DFT results

H-covered Si(001)-2×1, strained by −1.5% in its plane, reaction Ge2H6(g) + H* → GeH3* + GeH4(g) (exchange with a surface group; the molecule's Ge atom gives one of its own H atoms to the leaving group, and takes the surface's) at a surface Si atom, slab model with a 2.29 nm² lateral cell
functional: RPBE//r²SCAN+rVV10
remark: not checked against measurements
adsorption energy of the reactant before it reacts (negative values mean binding): 0.40 eV
reaction energy after desorption of the gaseous product, relative to the separated reactants: 0.05 eV
product-complex energy relative to the separated reactants (products adsorbed, not yet desorbed): 0.17 eV
desorption energy of the gaseous product: -0.12 eV

bare amorphous HfO2, etch step SOCl2(g) → Cl (on 1 Hf) + SOCl (on 1 Hf and 1 O) (SOCl2 breaking its S-Cl bond), 1.19 nm² cell
functional: HSE06-D3(BJ)//r²SCAN+rVV10
remark: not checked against measurements; one patch of a glass that a learned potential made
ΔE<sub>ads</sub> before reaction (negative if bound): -1.46 eV
E(product) − E(separated reactants): -3.03 eV

(100)-(2×1) Si<sub>0.5</sub>Ge<sub>0.5</sub> with one H on each dimer atom, etch step (*Si)2(*SiH)GeH + H2O2(g) → (*Si)(*SiH)GeH(OH) + *Si(OH) (H2O2 breaking the Ge-Si back bond), site with one Ge atom initially bonded to one H (1.54 Å) and three Si (2.40, 2.41, 2.44 Å), 1.22 nm² surface cell
functional: r²SCAN+rVV10
remark: not checked against measurements; one random arrangement of the alloy
ΔE<sub>ads</sub> before reaction (negative if bound): -0.31 eV
E(product) − E(separated reactants): -3.55 eV

H-covered Si(001)-2×1, with one P atom just under the site, reaction Ge2H6(g) + H* → GeH3* + GeH4(g) (exchange with a surface group; the two bonds swap partners) at a surface Si atom, 2.36 nm² cell
functional: HSE06-D3(BJ)//r²SCAN+rVV10
remark: not checked against measurements; its electronic state is in doubt
adsorption energy of the reactant before it reacts (negative values mean binding): -0.52 eV
reaction energy after desorption of the gaseous product, relative to the separated reactants: -0.25 eV
product-complex energy relative to the separated reactants (products adsorbed, not yet desorbed): -0.58 eV
desorption energy of the gaseous product: 0.33 eV

α-cristobalite SiO2(101) with 4.9 single silanols per nm², etch step (*O)3ZrF + HF(g) → (*O)2ZrF2···*OH (HF adding across the Zr-O back bond; Zr in place of the reacting Si atom), 1.63 nm² cell
functional: rev-vdW-DF2//r²SCAN+rVV10
remark: not checked against measurements; a lower adsorbed state, with the proton already passed, may exist
ΔE<sub>ads</sub> prior to reaction (< 0 when bound): -0.81 eV

bare (010) surface of β-Ga<sub>2</sub>O<sub>3</sub>, ligand transfer O* + PCl3 → O-PCl2* + Cl*, which hands Cl to a top Ga atom (originally bonded to 3 O), periodic surface cell, 1.37 nm² in area
functional: RPBE//r²SCAN+rVV10
remark: not checked against measurements; the surface is metastable, as it has a lower form
ΔE<sub>ads</sub> before reaction (negative if bound): 0.07 eV
E(product) − E(separated reactants): -1.94 eV

otherwise H-covered Ge(001)-2×1, reaction SiH4(g) → SiH3* + H* (dissociative adsorption) at the two atoms of one dimer (bare Ge and bare Ge), 2.56 nm² cell
functional: r²SCAN+rVV10
remark: not checked against measurements
adsorption energy of the reactant before it reacts (negative values mean binding): -0.33 eV
energy of the product relative to the separated reactants: -1.70 eV

uncovered (110) surface of TiO<sub>2</sub> in the rutile structure, etch step CCl4(g) → CCl2 (on 1 O) + 2 Cl (each on 1 Ti) (CCl4 breaking its C-Cl bond), periodic surface cell, 1.15 nm² in area
functional: RPBE//r²SCAN+rVV10
remark: not checked against measurements; sensitive to the slab's thickness
ΔE<sub>ads</sub> before reaction (negative if bound): 0.45 eV
E(product) − E(separated reactants): -1.25 eV

amorphous InGaZnO<sub>4</sub> with 6.9 OH groups per square nanometer, reaction O-H* + In(acac)3 → O-In(acac)2* + Hacac (first ligand exchange), slab model with a 1.16 nm² lateral cell
functional: r²SCAN+rVV10
remark: not checked against measurements; one patch of a glass that a learned potential made
adsorption energy of the reactant before it reacts (negative values mean binding): -1.97 eV
reaction energy after desorption of the gaseous product, relative to the separated reactants: -1.08 eV
product-complex energy relative to the separated reactants (products adsorbed, not yet desorbed): -1.40 eV
desorption energy of the gaseous product: 0.31 eV

hydroxyl-covered α-Al<sub>2</sub>O<sub>3</sub>(0001) surface bearing 15.3 bridging OH groups nm⁻², reaction OH* + MeSO3H → O3SMe* + H2O (surface group's replacement), slab model with a 1.37 nm² lateral cell
functional: HSE06-D3(BJ)//r²SCAN+rVV10
remark: not checked against measurements
adsorption energy of the reactant before it reacts (negative values mean binding): -1.09 eV
reaction energy after desorption of the gaseous product, relative to the separated reactants: -0.85 eV

clean GaAs(001) with α-type c(4×4) reconstruction, reaction CBr4(g) → CBr3* + Br* (dissociative adsorption; CBr3 goes to the As atom and Br to the Ga atom) at the two atoms of one dimer (bare Ga and bare As), at the center dimer of a dimer block, 1.28 nm² supercell
functional: HSE06-D3(BJ)//r²SCAN+rVV10
remark: not checked against measurements
adsorption energy of the reactant before it reacts (negative values mean binding): -0.99 eV
energy of the product relative to the separated reactants: -2.41 eV

(000-1)-oriented 4H-SiC with an otherwise H-saturated surface, reaction H(g) + SiH3* → SiH2* + H2(g) (abstraction by a radical) at a surface C atom, an adjacent C capped with H, A<sub>cell</sub> = 0.98 nm²
functional: r²SCAN+rVV10
remark: not checked against measurements
ΔE<sub>ads</sub> of the pre-reaction complex (negative when bound): -0.10 eV
ΔE from infinitely separated reactants to infinitely separated products: -0.72 eV
reaction energy ΔE from non-interacting reactants to adsorbed products, desorption not included: -0.77 eV
desorption energy of the gas-phase product: 0.05 eV

amorphous Si<sub>3</sub>N<sub>4</sub> surface terminated with 4.3 NH<sub>2</sub> and 4.3 NH per nm², etch step (*N)3Si(NH2) + HF(g) → (*N)3SiF + NH3(g) (HF replacing NH2), four-coordinate Si site, Si-N = 1.73/1.73/1.79/1.79 Å in the initial state, 1.73 Å bond dissociates, 1.16 nm² periodic cell
functional: rev-vdW-DF2//r²SCAN+rVV10
remark: not checked against measurements; one patch of a glass that a learned potential made; one site of one small amorphous model; the surface is metastable, as it has a lower form
ΔE<sub>ads</sub> prior to reaction (< 0 when bound): -0.97 eV

AlN(0001) with co-adsorbed H on surrounding sites, reaction GaCH3(g) + NH2* → NH(GaH(CH3))* (insertion in a surface bond) at a surface Al atom, 75% H coverage of the top-layer atoms, H bonded to a neighbouring Al, lateral cell area 1.00 nm²
functional: r²SCAN+rVV10
remark: not checked against measurements; an electron probably moves on adsorption; the surface has already gained unpaired spins; the surface rearranged as it relaxed
adsorption energy of the reactant before it reacts (negative values mean binding): -1.22 eV

amorphous Ta2O5 with 4.7 OH per nm², reaction O-Hf(C5H5)(NMe2)2* + H2O → O-Hf(C5H5)(NMe2)(OH)* + HNMe2 (co-reactant's ligand exchange; following O-H* + HfCp(NMe2)3 → O-Hf(C5H5)(NMe2)2* + HNMe2; the grafted Hf is bonded to one O of the surface), 1.27 nm² cell
functional: rev-vdW-DF2//r²SCAN+rVV10
remark: not checked against measurements; one patch of a glass that a learned potential made
adsorption energy of the reactant before it reacts (negative values mean binding): -0.68 eV
reaction energy at the most stable site found, from separated reactants to separated products: -0.95 eV

Ru(0001), with a quarter layer of O in hcp hollows (2×2), reaction Hf(NMe2)4 → Hf(NMe2)3* + NMe2* (dissociative adsorption), 1.01 nm² cell
functional: rev-vdW-DF2//r²SCAN+rVV10
remark: not checked against measurements
adsorption energy of the reactant before it reacts (negative values mean binding): -2.64 eV
energy of the product relative to the separated reactants: -2.51 eV
reaction energy ΔE, separated reactants → product, at the most favorable site found: -2.95 eV

α-AlF<sub>3</sub>(01-12) decorated with a single added AlF<sub>3</sub> unit, ligand transfer F* + Al(CH3)3 → CH3* + AlF(CH3)2, which hands CH3 to the added Al atom (originally bonded to 5 F), periodic surface cell, 1.92 nm² in area
functional: ωB97M-V//r²SCAN+rVV10
remark: not checked against measurements
ΔE<sub>ads</sub> before reaction (negative if bound): -1.88 eV
ΔE<sub>r</sub> from isolated reactants to desorbed products: -0.35 eV
final-state energy before desorption, relative to the separated reactants: -2.46 eV
product desorption energy: 2.11 eV

otherwise H-covered Si(001)-2×1, with one Sn atom in the nearest like top site that isn't bonded to the site, reaction SiH2Cl2(g) → SiH2Cl* + Cl* (dissociative adsorption) at the two atoms of one dimer (bare Si and bare Si), 2.36 nm² cell
functional: rev-vdW-DF2//r²SCAN+rVV10
remark: not checked against measurements
adsorption energy of the reactant before it reacts (negative values mean binding): -0.40 eV
energy of the product relative to the separated reactants: -2.25 eV

2×2 Ga adatom structure of clean GaN(000-1), reaction SiH4(g) → SiH3* + H* (dissociative adsorption; SiH3 goes to the Ga adatom and H to the N rest atom) at an adatom and the nearest rest atom (bare Ga and bare N), slab model with a 1.05 nm² lateral cell
functional: r²SCAN+rVV10
remark: not checked against measurements
adsorption energy of the reactant before it reacts (negative values mean binding): -0.45 eV
energy of the product relative to the separated reactants: -3.03 eV

H-terminated InN(0001)-(2×2) with N adatoms, reaction H(g) + H* → H2(g) (abstraction by a radical) at a surface N adatom, slab model with a 1.30 nm² lateral cell
functional: rev-vdW-DF2//r²SCAN+rVV10
remark: not checked against measurements
adsorption energy of the reactant before it reacts (negative values mean binding): -0.08 eV
reaction energy after desorption of the gaseous product, relative to the separated reactants: -0.03 eV
product-complex energy relative to the separated reactants (products adsorbed, not yet desorbed): -0.09 eV
desorption energy of the gaseous product: 0.06 eV